{"compound": "Ca5Ge3", "space_group": "I4/mcm", "system": "neutral Ca vacancy (4-fold site), 32-atom cell, Ge-rich", "method": "PET-OMat-S (machine-learned potential)", "formation enthalpy [eV]": 0.8}
{"compound": "Ni3Sb", "space_group": "Pm-3n", "system": "neutral Ni vacancy, 32-atom cell, Sb-rich", "method": "DFT-HSE06", "remark": "doubtful: it includes the strain energy of another functional's geometry", "formation enthalpy [eV]": 0.0}
{"compound": "CaZn2", "space_group": "No. 194", "system": "neutral vacant Zn site (6-fold site), Zn-rich environment, 36 atoms per supercell", "method": "DFT-PBEsol", "formation enthalpy [eV]": 1.6}
{"compound": "B2AsP", "space_group": "No. 115", "system": "neutral As-on-B antisite, 32-atom supercell, elemental reference states", "method": "PBEsol+D3", "remark": "doubtful: it includes the strain energy of another functional's geometry", "formation enthalpy [eV]": 4.1}
{"compound": "Si6CGe5", "space_group": "No. 21", "system": "neutral vacant Ge site (site 2 of 3), 24-atom supercell, elemental reference states", "method": "DFT (LDA)", "remark": "doubtful: it includes the strain energy of another functional's geometry", "formation enthalpy [eV]": 2.9}
{"compound": "Al6PAs5", "space_group": "No. 21", "system": "neutral P-on-Al antisite (next to 3 As and 1 P), 48-atom supercell, elemental reference states", "method": "PET-OMat-S (machine-learned potential)", "formation enthalpy [eV]": 2.6}
{"compound": "Ag11CuSn3Sb", "space_group": "No. 25", "system": "neutral Sb-on-Sn antisite (next to 11 Ag and 1 Cu), 32-atom supercell, elemental reference states", "method": "DFT-HSE06", "remark": "doubtful: it includes the strain energy of another functional's geometry", "formation enthalpy [eV]": 0.1}
{"compound": "CsLiMgS2", "space_group": "C2/m", "system": "neutral Cs vacancy, 30-atom cell, from the pure elements", "method": "vdW-DF2", "remark": "doubtful: it includes the strain energy of another functional's geometry", "formation enthalpy [eV]": 3.4}
{"compound": "SrRh6Sn3As", "space_group": "P-6m2", "system": "neutral Rh vacancy (11-fold site), 33-atom cell, from the pure elements", "method": "DFT-PBEsol", "formation enthalpy [eV]": 1.4}
{"compound": "TaWMo2N4", "space_group": "No. 5", "system": "neutral N interstitial, 24-atom supercell, elemental reference states", "method": "r2SCAN+SOC", "formation enthalpy [eV]": 2.8}
{"compound": "Ti2CoNi2Si4", "space_group": "No. 164", "system": "neutral Si-on-Ni antisite, 36-atom supercell, elemental reference states", "method": "r2SCAN-L", "remark": "doubtful: it includes the strain energy of another functional's geometry", "formation enthalpy [eV]": 2.0}
{"compound": "Sc2Te3", "space_group": "C2/m", "system": "neutral Te interstitial, 30-atom cell, Te-rich", "method": "DFT-r2SCAN", "formation enthalpy [eV]": 1.9}
{"compound": "Fe2Pd", "space_group": "No. 227", "system": "neutral Fe-on-Pd antisite, Pd-rich environment, 24 atoms per supercell", "method": "SevenNet-l3i5 (machine-learned potential)", "formation enthalpy [eV]": 1.0}
{"compound": "La5Ga2Sn", "space_group": "No. 140", "system": "neutral vacant La site (14-fold site), 32-atom supercell, elemental reference states", "method": "BEEF-vdW", "remark": "doubtful: it includes the strain energy of another functional's geometry", "formation enthalpy [eV]": 1.8}
{"compound": "Rb3KH4", "space_group": "No. 221", "system": "neutral vacant H site (next to 6 Rb), 32-atom supercell, elemental reference states", "method": "r2SCAN+D3(BJ)-ATM", "formation enthalpy [eV]": 1.1}
{"compound": "GaAl3P2As2", "space_group": "No. 38", "system": "neutral vacant As site, 32-atom supercell, elemental reference states", "method": "DFT-PBEsol", "formation enthalpy [eV]": 3.6}
{"compound": "PbSnSSe", "space_group": "No. 8", "system": "neutral S-on-Pb antisite (site 1 of 2), 36-atom supercell, elemental reference states", "method": "SOGGA11", "remark": "doubtful: it includes the strain energy of another functional's geometry", "formation enthalpy [eV]": 3.0}
{"compound": "Ta2MoN3", "space_group": "No. 187", "system": "neutral vacant Mo site, 24-atom supercell, elemental reference states", "method": "DFT-r2SCAN", "formation enthalpy [eV]": 0.6}
{"compound": "SnSi2", "space_group": "No. 10", "system": "neutral Sn interstitial, Si-rich environment, 24 atoms per supercell", "method": "DFT (LDA)", "remark": "doubtful: it includes the strain energy of another functional's geometry", "formation enthalpy [eV]": 1.5}
{"compound": "AlBN2", "space_group": "No. 115", "system": "neutral B interstitial, 32-atom supercell, elemental reference states", "method": "DFT-r2SCAN", "formation enthalpy [eV]": 7.1}
{"compound": "ScRhGa5", "space_group": "No. 123", "system": "neutral vacant Rh site, 28-atom supercell, elemental reference states", "method": "PET-MAD-S 1.6 (machine-learned potential)", "formation enthalpy [eV]": 2.2}
{"compound": "La8PtGe5", "space_group": "I-4", "system": "neutral Ge vacancy (site 2 of 2), 28-atom cell, from the pure elements", "method": "SevenNet-0 (machine-learned potential)", "formation enthalpy [eV]": 2.1}
{"compound": "Sn3Si5", "space_group": "No. 6", "system": "neutral O in an interstitial position, Sn-rich environment, 32 atoms per supercell", "method": "rev-vdW-DF2", "remark": "doubtful: it includes the strain energy of another functional's geometry", "formation enthalpy [eV]": -2.9}
{"compound": "Ni3Si4", "space_group": "No. 2", "system": "neutral vacant Si site (6-fold site), Ni-rich environment, 35 atoms per supercell", "method": "SevenNet-l3i5 (machine-learned potential)", "formation enthalpy [eV]": 0.9}
{"compound": "SrRh4Ga6", "space_group": "No. 187", "system": "neutral Ga interstitial, 33-atom supercell, elemental reference states", "method": "DFT-HSE06", "remark": "doubtful: it includes the strain energy of another functional's geometry", "formation enthalpy [eV]": 2.0}
{"compound": "ZrPt6Zn5", "space_group": "No. 12", "system": "neutral Zr-on-Pt antisite (next to 4 Pt, 7 Zn and 1 Zr), 36-atom supercell, elemental reference states", "method": "r2SCAN+SOC", "remark": "doubtful: it includes the strain energy of another functional's geometry", "formation enthalpy [eV]": 0.9}
{"compound": "CsPd2F5", "space_group": "C2/c", "system": "neutral H interstitial, 32-atom cell, from the pure elements", "method": "rev-vdW-DF2", "remark": "doubtful: it includes the strain energy of another functional's geometry", "formation enthalpy [eV]": -0.3}
{"compound": "Y4Pd3Ge", "space_group": "No. 25", "system": "neutral H in an interstitial position, 32-atom supercell, elemental reference states", "method": "PET-OMat-S (machine-learned potential)", "formation enthalpy [eV]": -0.5}
{"compound": "HfZrCN", "space_group": "No. 156", "system": "neutral vacant Zr site (next to 3 C and 3 N), 32-atom supercell, elemental reference states", "method": "DFT-r2SCAN", "formation enthalpy [eV]": 6.8}
{"compound": "SrPtAl2", "space_group": "No. 166", "system": "neutral vacant Sr site, 32-atom supercell, elemental reference states", "method": "SevenNet-0 (machine-learned potential)", "formation enthalpy [eV]": 1.9}
{"compound": "LuScCu2O2Se2", "space_group": "No. 99", "system": "neutral vacant Cu site, 32-atom supercell, elemental reference states", "method": "DFT-HSE06", "remark": "doubtful: it includes the strain energy of another functional's geometry", "formation enthalpy [eV]": 0.6}
{"compound": "Zr3Ta2WC6", "space_group": "P1", "system": "neutral C interstitial, 36-atom cell, from the pure elements", "method": "N12", "remark": "doubtful: it includes the strain energy of another functional's geometry", "formation enthalpy [eV]": 4.1}